Simulation summary

| Crystal | Symmetry | Case | Method | Remark | Result |
|---|---|---|---|---|---|
| Hf2VN3 | No. 164 | - | HSE12s | doubtful | electronic density of states near the Fermi level (within about 0.4 eV) 0.382 states/eV per atom |
| Sc2C | P-3m1 | - | PBEsol | - | electronic density of states near the Fermi level (within about 0.4 eV) 0.824 states/eV per atom |
| Mo3VS6Se2 | P3m1 | - | LDA | - | electronic density of states near the Fermi level (within about 0.4 eV) 0.206 states/eV per atom; spin polarisation in the vicinity of the Fermi level -10.37 %; largest on-site spin moment 0.641 μ_B |
| Ti3Al7 | No. 2 | Sn substitutional on Al (site 3 of 4), 1 in 21 | OFR2 | - | electronic density of states near the Fermi level (within about 0.4 eV) 0.475 states/eV per atom |
| Ti4O5 | No. 87 | Nb substitutional on Ti, 1 in 16 | r²SCAN | - | electronic density of states near the Fermi level (within about 0.4 eV) 0.435 states/eV per atom |
| CaY3 | No. 187 | Hf substitutional on Y (next to 12 Y), 1 in 27 | r2SCAN+D3(BJ)-ATM | - | electronic density of states near the Fermi level (within about 0.4 eV) 1.543 states/eV per atom |
| Y2PdGa7 | No. 99 | - | PBEsol | - | electronic density of states near the Fermi level (within about 0.4 eV) 0.302 states/eV per atom |
| ZrNb3V8 | No. 156 | neutral Nb-on-vanadium antisite (site 1 of 4), 36-atom cell | MVS | - | electronic density of states near the Fermi level (within about 0.4 eV) 1.175 states/eV per atom |
| HfTiAg2 | P4mm | - | SOGGA | - | electronic density of states near the Fermi level (within about 0.4 eV) 0.558 states/eV per atom |
| YScCu2Ga2 | No. 164 | - | HSE06 | - | electronic density of states near the Fermi level (within about 0.4 eV) 0.374 states/eV per atom |
| HfWSi | Pnma | - | LDA | - | electronic density of states near the Fermi level (within about 0.4 eV) 0.402 states/eV per atom |
| Ta2W2S3Se5 | No. 156 | neutral S-on-W antisite (site 2 of 2), 36-atom cell | r2SCAN+rVV10 | - | electronic density of states near the Fermi level (within about 0.4 eV) 0.387 states/eV per atom |